Relaxed structures from a DFT study of C on Hf's site in HfZrO4 (P21)

They can include metastable forms and reference structures, such as a clean host or a free molecule. Learned potentials proposed many of the starting structures, and made any amorphous part.

A periodic cell (CHf15O64Zr16, charge -2), relaxed in r2SCAN with forces of up to 0.34 eV/Å left:
96
Lattice="-0.0046 0 10.5321 10.0993 0 5.2652 -0.0023 10.1551 5.266" pbc="T T T"
O 2.245 0.572 1.571
Zr 1.098 2.603 2.385
O 2.918 3.113 3.232
O 0.257 1.296 3.84
O 5.265 1.256 3.84
O 0.178 6.38 3.9
O 0.213 3.863 4.025
O 2.854 0.689 4.477
O 2.946 5.568 4.544
O 7.889 0.748 4.588
Hf 3.845 2.541 5.037
Hf 1.157 0.039 5.415
Hf 1.203 5.19 5.486
O 2.168 3.204 5.895
O 7.229 3.269 5.944
O 1.931 7.379 5.867
O 4.821 1.26 6.416
O 4.768 6.318 6.482
O 9.743 1.427 6.623
O 4.851 3.789 6.657
O 2.144 0.695 7.219
O 7.135 0.681 7.218
O 7.169 5.774 7.178
O 1.989 5.428 7.389
Zr 6.239 2.539 7.703
Zr 1.162 2.623 7.712
Zr 1.092 7.599 7.7
Zr 6.254 7.588 7.761
Zr 8.971 0.043 7.993
Zr 3.844 5.049 8.061
Zr 8.913 5.138 8.091
Zr 3.957 10.107 8.095
O 2.866 8.297 8.513
O 2.934 3.149 8.626
O 7.937 3.286 8.586
O 7.863 8.377 8.651
O 0.021 1.455 8.961
O 5.129 1.304 9.113
O 5.207 6.357 9.138
O 0.147 6.405 9.17
O 5.255 3.847 9.323
O 0.185 3.891 9.334
O 0.174 8.946 9.313
O 5.185 8.89 9.365
O 7.892 0.79 9.798
O 7.878 5.868 9.813
O 2.849 5.815 9.855
O 2.752 0.733 9.969
Hf 8.95 2.583 10.337
Hf 3.912 2.635 10.384
Hf 3.828 7.598 10.358
Hf 9.009 7.734 10.377
Hf 6.238 5.128 10.701
Hf 1.134 5.151 10.717
Hf 6.241 10.147 10.71
O 2.196 3.349 11.218
O 7.25 3.304 11.203
O 2.182 8.376 11.219
O 7.226 8.352 11.243
O 4.847 1.262 11.705
O 9.923 1.308 11.66
O 4.82 6.366 11.727
O 9.755 6.326 11.795
O 4.872 3.814 11.902
O 9.871 3.827 11.896
O 9.851 8.837 11.979
O 4.842 8.885 11.953
O 7.213 0.741 12.438
O 2.118 5.81 12.479
O 7.131 5.769 12.491
Zr 6.253 2.554 12.981
Zr 6.215 7.638 13.034
Zr 1.117 7.715 13.039
Zr 8.966 0.041 13.345
Zr 3.831 5.075 13.303
Zr 8.887 5.102 13.342
Zr 3.865 10.138 13.285
O 7.898 3.294 13.872
O 2.892 8.299 13.883
O 7.896 8.349 13.9
O 5.182 6.388 14.419
O 0.129 8.897 14.456
O 5.232 3.809 14.568
O 5.216 8.941 14.614
O 7.858 5.85 15.106
Hf 8.959 2.512 15.614
Hf 8.911 7.674 15.616
Hf 3.759 7.63 15.671
Hf 6.178 5.079 15.953
Hf 6.258 10.154 15.957
C 2.667 10.11 16.26
O 7.25 8.375 16.51
O 9.858 6.427 17.038
O 9.888 8.949 17.132
O 9.913 3.917 17.175
O 4.93 8.842 17.254

A periodic cell (CHf15O64Zr16, charge +3, atomic moments summing to 0.9 μB), relaxed in r2SCAN with forces of up to 0.35 eV/Å left:
96
Lattice="-0.0046 0 10.5321 10.0993 0 5.2652 -0.0023 10.1551 5.266" pbc="T T T"
O 2.163 0.513 1.761
Zr 1.082 2.543 2.443
O 2.849 3.204 3.314
O 0.131 6.419 3.838
O 0.219 1.282 3.924
O 5.253 1.291 3.92
O 0.199 3.855 4.011
O 2.829 0.731 4.514
O 7.832 0.757 4.561
Hf 3.808 2.543 5.107
Hf 1.15 5.132 5.396
Hf 1.158 0.016 5.464
Hf 6.208 0.047 5.475
O 0.086 9.401 5.832
O 7.236 3.231 5.98
O 2.163 3.333 5.962
O 2.384 8.711 5.974
O 4.887 6.309 6.411
O 4.782 1.259 6.474
O 9.665 1.356 6.705
O 4.866 3.775 6.676
O 2.275 5.821 7.061
O 7.218 5.785 7.136
O 2.146 0.74 7.233
O 7.084 0.65 7.267
Zr 6.224 2.503 7.748
Zr 1.103 2.556 7.737
Zr 6.26 7.586 7.701
Zr 3.909 5.013 8.028
Zr 8.918 5.08 7.99
Zr 1.388 7.356 8.03
Zr 8.857 0.105 8.167
Zr 4.005 10.149 8.177
O 7.938 3.223 8.59
O 7.956 8.24 8.61
O 2.979 8.38 8.617
O 2.846 3.235 8.663
O 5.205 6.316 9.113
O 5.051 1.24 9.171
O 0.116 6.294 9.168
O 0.163 3.802 9.302
O 5.217 3.786 9.338
O 0.201 8.886 9.308
O 5.29 8.893 9.343
O 2.661 6.004 9.629
O 7.843 0.81 9.819
O 7.853 5.672 9.751
O 9.974 8.919 9.859
O 2.742 0.507 10.131
Hf 3.87 2.572 10.411
Hf 8.923 2.608 10.361
Hf 8.673 7.366 10.425
Hf 3.915 7.613 10.367
Hf 6.18 0.015 10.721
Hf 1.132 5.027 10.666
Hf 6.173 5.032 10.698
O 2.174 3.251 11.239
O 2.236 8.374 11.216
O 7.229 3.292 11.269
O 7.226 8.427 11.253
O 9.867 1.296 11.687
O 4.85 6.316 11.716
O 4.795 1.263 11.783
O 10.045 6.586 11.78
O 4.844 3.794 11.918
O 9.872 3.914 11.891
O 4.84 8.865 11.943
O 2.182 5.769 12.346
O 7.338 5.949 12.274
O 7.171 0.739 12.458
Zr 1.262 7.522 12.929
Zr 6.219 2.552 13.029
Zr 6.251 7.649 13.004
Zr 8.842 0.014 13.331
Zr 3.838 5.038 13.328
Zr 3.83 10.105 13.267
Zr 8.851 5.076 13.354
O 7.991 8.351 13.826
O 7.84 3.369 13.93
O 2.862 8.312 13.891
O 10.091 1.334 14.246
O 5.216 6.331 14.34
O 5.164 3.811 14.597
O 5.268 8.866 14.588
O 2.791 5.881 15.015
O 7.823 5.907 15.047
Hf 8.947 2.432 15.636
Hf 3.975 7.556 15.561
Hf 8.902 7.632 15.627
Hf 6.251 4.995 15.947
C 2.361 10.019 16.433
O 7.297 8.437 16.509
O 9.906 6.344 16.95
O 9.921 3.833 17.162
O 4.907 8.871 17.197
O 9.996 8.893 17.323

A periodic cell (CHf31O128Zr32, charge +3, atomic moments summing to 0.9 μB), relaxed in r2SCAN with forces of up to 0.16 eV/Å left:
192
Lattice="10.1016 -10.1551 -0.0009 -10.1016 -10.1551 0.0009 -10.097 0 -10.5312" pbc="T T T"
Hf -13.903 -15.285 -10.381
Hf -8.932 -15.212 -10.378
Hf -13.946 -10.155 -10.352
Hf -8.93 -10.119 -10.364
Hf -3.929 -10.122 -10.363
Hf -14.036 -5.096 -10.37
Hf -8.923 -5.015 -10.4
C -17.799 -10.289 -9.885
O -7.905 -6.818 -9.85
O -10.027 -0.762 -9.933
O -7.901 -17.056 -9.81
O -12.902 -11.927 -9.84
O -7.901 -11.935 -9.849
O -2.88 -11.881 -9.812
O -17.801 -11.592 -9.815
O -12.947 -6.858 -9.819
O -2.825 -6.893 -9.82
O -5.181 -3.831 -9.375
O -5.229 -13.958 -9.332
O -10.289 -13.925 -9.347
O -15.359 -8.883 -9.292
O -5.286 -8.866 -9.333
O -10.306 -8.817 -9.345
O -10.141 -3.557 -9.263
O -5.23 -16.497 -9.154
O -10.277 -6.221 -9.16
O -10.251 -16.444 -9.143
O -15.266 -11.439 -9.125
O -10.254 -11.38 -9.12
O -5.269 -11.418 -9.13
O -0.398 -8.776 -9.101
O -5.206 -6.354 -9.127
O -7.897 -19.791 -8.767
O -2.76 -14.376 -8.772
O -7.801 -4.335 -8.731
O -12.973 -14.537 -8.618
O -7.936 -14.503 -8.632
O -2.979 -9.487 -8.568
O -12.989 -9.438 -8.604
O -7.943 -9.4 -8.622
Zr -8.99 -17.748 -8.105
Zr -13.9 -12.712 -8.079
Zr -8.909 -12.672 -8.074
Zr -3.892 -12.642 -8.065
Zr -13.94 -7.601 -8.068
Zr -8.928 -7.567 -8.077
Zr -3.845 -7.622 -8.063
Zr -6.145 -5.107 -7.752
Zr -11.268 -15.211 -7.745
Zr -6.259 -15.233 -7.743
Zr -11.263 -10.133 -7.723
Zr -6.253 -10.124 -7.74
Zr -1.228 -10.067 -7.672
Zr -11.318 -5.062 -7.722
Zr -8.679 -2.799 -7.743
Zr -16.139 -10.156 -7.627
O -7.214 -17.101 -7.215
O -12.222 -11.998 -7.19
O -7.213 -11.968 -7.187
O -2.11 -11.967 -7.247
O -12.263 -6.856 -7.192
O -7.219 -6.857 -7.178
O -2.155 -6.892 -7.169
O -7.075 -1.77 -7.184
O -9.904 -13.961 -6.691
O -4.862 -13.968 -6.712
O -9.904 -8.874 -6.698
O -4.881 -8.877 -6.658
O -4.879 -3.803 -6.671
O 0.243 -11.437 -6.597
O -14.881 -8.865 -6.614
O 0.244 -8.887 -6.614
O -9.965 -3.86 -6.609
O -9.896 -16.507 -6.511
O -4.864 -16.497 -6.488
O -4.842 -11.418 -6.478
O -9.902 -6.344 -6.473
O -4.862 -6.339 -6.455
O -14.867 -11.406 -6.449
O -9.913 -11.415 -6.391
O 2.885 -9.421 -6.052
O -7.429 -4.132 -6.146
O -7.239 -14.493 -5.995
O -2.241 -14.451 -6.012
O -12.279 -9.398 -5.972
O -2.187 -9.391 -5.979
O -2.2 -4.317 -5.976
O -7.263 -9.402 -5.942
Hf -6.197 -12.706 -5.472
Hf -1.177 -12.674 -5.462
Hf -6.219 -17.768 -5.449
Hf -11.269 -12.708 -5.423
Hf -11.252 -7.621 -5.431
Hf -6.232 -7.62 -5.425
Hf -1.153 -7.592 -5.427
Hf -6.17 -2.517 -5.407
Hf -8.912 -15.253 -5.159
Hf -3.874 -15.244 -5.112
Hf -8.911 -10.17 -5.058
Hf -13.926 -10.119 -5.056
Hf -3.894 -10.14 -5.109
Hf 1.188 -10.14 -5.123
Hf -8.942 -5.1 -5.057
Hf -3.854 -5.095 -5.091
O -2.843 -17.032 -4.575
O -7.84 -11.959 -4.551
O -2.843 -11.941 -4.609
O 2.221 -11.933 -4.604
O -2.841 -6.883 -4.554
O 2.205 -6.891 -4.596
O -7.874 -6.832 -4.543
O -2.779 -1.74 -4.516
O -5.235 -13.964 -4.092
O -0.196 -13.95 -4.069
O -10.273 -8.904 -4.114
O -5.248 -8.897 -4.07
O -0.206 -8.883 -4.061
O 4.855 -8.887 -4.064
O -5.25 -3.832 -4.086
O -0.155 -3.827 -4.108
O -5.225 -16.501 -3.875
O -0.189 -16.505 -3.863
O -5.21 -11.424 -3.876
O -0.175 -11.402 -3.934
O 4.896 -11.428 -3.872
O -0.166 -6.35 -3.908
O -5.212 -6.369 -3.844
O -10.173 -11.444 -3.661
O -7.92 -14.571 -3.399
O -2.877 -14.517 -3.373
O 2.188 -14.503 -3.382
O -2.913 -9.47 -3.353
O 2.166 -9.437 -3.393
O -2.873 -4.35 -3.371
O -2.867 -19.555 -3.332
O -7.919 -9.446 -3.261
Zr -3.861 -17.74 -2.781
Zr -8.8 -12.804 -2.838
Zr -3.804 -12.695 -2.835
Zr 1.182 -12.664 -2.828
Zr -8.957 -7.63 -2.765
Zr -3.869 -7.648 -2.789
Zr 1.198 -7.607 -2.815
Zr -3.864 -2.537 -2.795
Zr -6.197 -15.242 -2.49
Zr -1.177 -15.219 -2.454
Zr -6.221 -10.219 -2.526
Zr -1.168 -10.12 -2.487
Zr 3.866 -10.144 -2.479
Zr -6.247 -5.107 -2.476
Zr -1.164 -5.079 -2.543
Zr -11.335 -10.149 -2.435
O -2.122 -11.971 -1.956
O -2.139 -6.929 -1.968
O -2.204 -16.985 -1.888
O -7.199 -11.993 -1.895
O 2.896 -11.996 -1.943
O -7.214 -6.979 -1.871
O 2.889 -6.885 -1.941
O -2.158 -1.893 -1.879
O -10.085 -8.826 -1.526
O -4.848 -13.959 -1.434
O 0.213 -13.942 -1.412
O -5.014 -8.912 -1.379
O 5.206 -8.87 -1.415
O 0.175 -8.848 -1.407
O -4.859 -3.831 -1.416
O 0.132 -3.725 -1.41
O -4.883 -16.485 -1.2
O 0.204 -16.487 -1.198
O -4.806 -11.437 -1.219
O 0.205 -11.38 -1.228
O 5.234 -11.425 -1.203
O -4.848 -6.372 -1.198
O 0.209 -6.287 -1.238
O -2.228 -4.484 -0.767
O 2.819 -4.247 -0.769
O 2.875 -14.528 -0.709
O -2.188 -14.439 -0.714
O -2.236 -9.363 -0.734
O 2.827 -9.392 -0.734
O 7.829 -9.389 -0.695
O -0.09 -1.247 -0.65
O -7.331 -9.648 -0.395
Hf -1.139 -17.842 -0.173
Hf -6.082 -12.743 -0.228
Hf -1.138 -12.665 -0.189
Hf 3.858 -12.695 -0.181
Hf -1.17 -7.568 -0.202
Hf 3.851 -7.608 -0.177
Hf -6.203 -7.563 -0.123
Hf -1.429 -2.784 -0.085
